Computed values

At the harmonic transition-state theory on rev-vdW-DF2 level, the reaction Mo(N(CH3)2)2(NH2)* → Mo(N(CH3)2)2(NH)* + H* on Mo/N-terminated β-Mo2N(001) (remark: this method missed its lab check on barriers) shows a 200 °C forward rate constant, log10(k/s⁻¹) of 2.6, a 300 °C forward rate constant, log10(k/s⁻¹) of 4.3, a 400 °C forward rate constant, log10(k/s⁻¹) of 5.5 and a lg(k_rev/s⁻¹) at 300 °C, site-normalised, unit coverages of 2.2.

According to harmonic transition-state theory on RPBE//rev-vdW-DF2, *Rh(CH2CHCH2)(CO)2 + *O → *Rh(CH2CHCH2)(CO) + *CO2 on Rh(211) (remark: the saddle is only one stage's, and another may be higher; DFT didn't follow the whole path) has a log10 of the forward rate constant in s⁻¹ at 200 °C, per site at unit coverages of -4.9, a log10 of the forward rate constant in s⁻¹ at 300 °C, per site at unit coverages of -1.8, a log10 of the forward rate constant in s⁻¹ at 400 °C, per site at unit coverages of 0.4 and a lg(k_rev/s⁻¹) at 300 °C, site-normalised, unit coverages of 4.2.

At the harmonic transition-state theory on r2SCAN+rVV10//rev-vdW-DF2 level, *NH2 + *O → *NH + *OH on Ru(10-15) (remark: the same calculation in rev-vdW-DF2 missed its lab check on barriers) shows a log10 of the forward rate constant in s⁻¹ at 200 °C, per site at unit coverages of -3.2, a log10 of the forward rate constant in s⁻¹ at 300 °C, per site at unit coverages of -0.5, a log10 of the forward rate constant in s⁻¹ at 400 °C, per site at unit coverages of 1.5 and a lg(k_rev/s⁻¹) at 300 °C, site-normalised, unit coverages of 2.2.

At the harmonic transition-state theory on RPBE//rev-vdW-DF2 level, P2* dissociation into 2 P* on the Al/Sc-terminated Al3Sc(111) surface shows a 200 °C forward rate constant, log10(k/s⁻¹) of 7.8, a 300 °C forward rate constant, log10(k/s⁻¹) of 8.6, a 400 °C forward rate constant, log10(k/s⁻¹) of 9.2 and a lg(k_rev/s⁻¹) at 300 °C, site-normalised, unit coverages of 3.9.

At the harmonic transition-state theory on optB88-vdW//rev-vdW-DF2 level, the step Al(CH3)3(ad) + [Ni(tmeda)Cl2](ad) → Al(CH3)3Cl(ad) + [Ni(tmeda)Cl](ad) at the Al/Ni-terminated (110) face of NiAl (tmeda: tetramethylethylenediamine) (remark: the same calculation in rev-vdW-DF2 missed its lab check on barriers; close to its periodic image, so may depend on the cell's size; the path may rise further; only an estimate, as no saddle converged; further bonds break past the saddle) shows a log10 of the forward rate constant in s⁻¹ at 200 °C, per site at unit coverages of 8.9, a log10 of the forward rate constant in s⁻¹ at 300 °C, per site at unit coverages of 9.4, a log10 of the forward rate constant in s⁻¹ at 400 °C, per site at unit coverages of 9.7 and a lg(k_rev/s⁻¹) at 300 °C, site-normalised, unit coverages of 3.2.

According to harmonic transition-state theory on r2SCAN+rVV10//rev-vdW-DF2, the reaction CH3N(CH2)CHO* → CH3NCHO* + CH2* on Cu(111) (remark: the same calculation in rev-vdW-DF2 missed its lab check on barriers) has a 200 °C forward rate constant, log10(k/s⁻¹) of 2.3, a 300 °C forward rate constant, log10(k/s⁻¹) of 4.2, a 400 °C forward rate constant, log10(k/s⁻¹) of 5.5 and a lg(k_rev/s⁻¹) at 300 °C, site-normalised, unit coverages of 3.8.

At the harmonic transition-state theory on RPBE//rev-vdW-DF2 level, cyclo[C(CH2CH3)CH2CH2CHCHCH]* + * → cyclo[C(CH2CH3)CH2CHCHCHCH]* + H* over Mo(321) shows a 200 °C forward rate constant, log10(k/s⁻¹) of 8.2, a 300 °C forward rate constant, log10(k/s⁻¹) of 9.1, a 400 °C forward rate constant, log10(k/s⁻¹) of 9.7, a lg(k_rev/s⁻¹) at 300 °C, site-normalised, unit coverages of 3.1 and a log10 of the reactive uptake coefficient per gas-surface collision at T = 300 °C of -0.1.

At the harmonic transition-state theory on r2SCAN+rVV10//rev-vdW-DF2 level, the TiSi(210) surface reaction HCN* → CN* + H* (Si-terminated slab, cell edges b < c < a) (remark: the same calculation in rev-vdW-DF2 missed its lab check on barriers) shows a 200 °C forward rate constant, log10(k/s⁻¹) of 2.6, a 300 °C forward rate constant, log10(k/s⁻¹) of 4.5, a 400 °C forward rate constant, log10(k/s⁻¹) of 5.9, a lg(k_rev/s⁻¹) at 300 °C, site-normalised, unit coverages of 6.5 and a log10 of the reactive uptake coefficient per gas-surface collision at T = 300 °C of 0.0.

According to harmonic transition-state theory on RPBE//rev-vdW-DF2, the dissociation of adsorbed IrO3 into adsorbed IrO2 and O on Ir(211) has a 200 °C forward rate constant, log10(k/s⁻¹) of 9.8, a 300 °C forward rate constant, log10(k/s⁻¹) of 10.3, a 400 °C forward rate constant, log10(k/s⁻¹) of 10.7 and a lg(k_rev/s⁻¹) at 300 °C, site-normalised, unit coverages of -0.9.

At the harmonic transition-state theory on RPBE//rev-vdW-DF2 level, the reaction Me-amd* → CH3NC(CH3)NCH2* + H* on Al/Ir-terminated IrAl(110) (Me-amd: N,N'-dimethylacetamidinate) shows a 200 °C forward rate constant, log10(k/s⁻¹) of 5.4, a 300 °C forward rate constant, log10(k/s⁻¹) of 6.7, a 400 °C forward rate constant, log10(k/s⁻¹) of 7.6 and a lg(k_rev/s⁻¹) at 300 °C, site-normalised, unit coverages of 3.1.

According to harmonic transition-state theory on RPBE//rev-vdW-DF2, CH3N(C)CH2CH2NC* → CH3N(C)CH2CHNC* + H* on Al/Co-terminated CoAl(110) has a 200 °C forward rate constant, log10(k/s⁻¹) of -1.3, a 300 °C forward rate constant, log10(k/s⁻¹) of 1.3, a 400 °C forward rate constant, log10(k/s⁻¹) of 3.1 and a lg(k_rev/s⁻¹) at 300 °C, site-normalised, unit coverages of 2.0.

According to harmonic transition-state theory on RPBE//rev-vdW-DF2, the reaction between RuCl2(CO)3 and SiCl3 adsorbates giving surface-bound RuCl(CO)3 and SiCl4 on the (110) face of CsCl-type RuSi terminated by both ruthenium and silicon (remark: only an estimate, as no saddle converged; further bonds break past the saddle) has a log10 of the forward rate constant in s⁻¹ at 200 °C, per site at unit coverages of 6.4, a log10 of the forward rate constant in s⁻¹ at 300 °C, per site at unit coverages of 7.6, a log10 of the forward rate constant in s⁻¹ at 400 °C, per site at unit coverages of 8.4 and a lg(k_rev/s⁻¹) at 300 °C, site-normalised, unit coverages of 10.5.

At the harmonic transition-state theory on optB88-vdW//rev-vdW-DF2 level, the NH3* → NH2* + H* step on the Si-terminated PtSi(011) slab (axes b < a < c) (remark: the same calculation in rev-vdW-DF2 missed its lab check on barriers) shows a 200 °C forward rate constant, log10(k/s⁻¹) of 5.0, a 300 °C forward rate constant, log10(k/s⁻¹) of 6.3, a 400 °C forward rate constant, log10(k/s⁻¹) of 7.2, a lg(k_rev/s⁻¹) at 300 °C, site-normalised, unit coverages of -1.1 and a log10 of the reactive uptake coefficient per gas-surface collision at T = 300 °C of -0.4.

According to harmonic transition-state theory on RPBE//rev-vdW-DF2, the reaction CH3CH2CO* + O* → CH3CHCO* + OH* on Co(0001) has a log10 of the forward rate constant in s⁻¹ at 200 °C, per site at unit coverages of 0.3, a log10 of the forward rate constant in s⁻¹ at 300 °C, per site at unit coverages of 2.5, a log10 of the forward rate constant in s⁻¹ at 400 °C, per site at unit coverages of 4.1 and a lg(k_rev/s⁻¹) at 300 °C, site-normalised, unit coverages of 6.6.

According to harmonic transition-state theory on optB88-vdW//rev-vdW-DF2, the reaction TaI5* + Si* → TaI4* + SiI* on Si-terminated TaSi2(10-12) (remark: the same calculation in rev-vdW-DF2 missed its lab check on barriers; a lower path, on which other bonds change too, may exist; the barrier may be far too high, as the path may not begin at the reactant's lowest pose) has a log10 of the forward rate constant in s⁻¹ at 200 °C, per site at unit coverages of 3.2, a log10 of the forward rate constant in s⁻¹ at 300 °C, per site at unit coverages of 4.9, a log10 of the forward rate constant in s⁻¹ at 400 °C, per site at unit coverages of 6.1 and a lg(k_rev/s⁻¹) at 300 °C, site-normalised, unit coverages of -3.7.

At the harmonic transition-state theory on optB88-vdW//rev-vdW-DF2 level, the reaction AlHF* → AlH* + F* on Al-terminated γ-TiAl(110) (remark: the same calculation in rev-vdW-DF2 missed its lab check on barriers) shows a 200 °C forward rate constant, log10(k/s⁻¹) of 8.1, a 300 °C forward rate constant, log10(k/s⁻¹) of 8.9, a 400 °C forward rate constant, log10(k/s⁻¹) of 9.6 and a lg(k_rev/s⁻¹) at 300 °C, site-normalised, unit coverages of 11.0.